Computed values

compound  system  method  remark  result
cubic Y₂O₃  Cu at the Y position (Cu_Y), yttrium site having 6 oxygen neighbours, mean distance 2.28 Å, excess of spin-up over spin-down worth 1 μB at charge -1 and 0 μB at charge -2  DD-r2SCAN  it has rearranged away from the named sites; such barriers missed their lab check, and real ones can be far lower  classical capture barrier from the configuration-coordinate curves (electron capture at charge -1) 0.12 eV; Marcus capture barrier (electron capture at charge -1) 0.07 eV
the reaction Ti(NH2)Cp2* → TiCp2(NH)* + H* on N/Ti-terminated TiN(100)  -  optB88-vdW//rev-vdW-DF2  the same calculation in rev-vdW-DF2 missed its lab check  activation barrier from the adsorbed reactant 1.03 eV
C₂H₅ adsorbed on Ru(0001) precovered with 3.1 Me-amd per nm²  1.59 nm² cell, Me-amd: N,N'-dimethylacetamidinate  optB88-vdW//rev-vdW-DF2  the same calculation in rev-vdW-DF2 missed its lab check on clean surfaces; the clean surface's cell may differ in width  change in adsorption energy from the clean surface (positive if weaker) 0.53 eV
bromellite (BeO)  O vacancy defect (v_O), spin-polarized, total moment 1 μB at charge state -1 and 0 μB at charge state -2  HISS  one charge is never the lowest (negative U); this method missed its lab check  transition level above valence band (-1/-2) 9.03 eV; transition level below conduction band (-1/-2) 1.81 eV